{"formula": "W3O13P2", "sg": "No. 189", "xc": "r²SCAN+rVV10", "ΔE_f [eV atom⁻¹]": -2.31}
{"formula": "W2LiO4Br5", "sg": "No. 2", "xc": "r²SCAN+rVV10", "ΔE_f [eV atom⁻¹]": -1.56}
{"formula": "Ti2BS", "sg": "No. 194", "xc": "DFT (r2SCAN)", "ΔE_f [eV atom⁻¹]": -1.22}
{"formula": "Ta2Ti2ZnCu2O12", "sg": "No. 16", "xc": "r²SCAN+U", "ΔE_f [eV atom⁻¹]": -2.56}
{"formula": "V3Si2N6", "sg": "No. 160", "xc": "DFT (r2SCAN)", "ΔE_f [eV atom⁻¹]": -1.19}
{"formula": "cesium cadmium tin selenide Cs2Cd5SnSe8", "sg": "No. 111", "xc": "r²SCAN+rVV10", "ΔE_f [eV atom⁻¹]": -0.73}
{"formula": "aluminum tantalum nitride AlTa7N8", "sg": "No. 225", "xc": "DFT (r2SCAN)", "ΔE_f [eV atom⁻¹]": -1.02}
{"formula": "Ag3NSeO3", "sg": "No. 161", "xc": "hybrid DFT (HSE06)", "ΔE_f [eV atom⁻¹]": -0.03}
{"formula": "LuCl3", "sg": "R-3c", "xc": "DFT (r2SCAN)", "ΔE_f [eV atom⁻¹]": -2.53, "lab value": "LuCl3 (C2/m): formation enthalpy -227.9 kcal/mol (298 K)"}
{"formula": "Cs2Cd(SeO3)2", "sg": "R-3m", "xc": "hybrid DFT (HSE06)", "ΔE_f [eV atom⁻¹]": -1.27}
{"formula": "zirconium niobium oxide ZrNb3O", "sg": "No. 129", "xc": "DFT (r2SCAN)", "ΔE_f [eV atom⁻¹]": -1.08}
{"formula": "InCdPS", "sg": "No. 31", "xc": "DFT (r2SCAN)", "ΔE_f [eV atom⁻¹]": -0.58}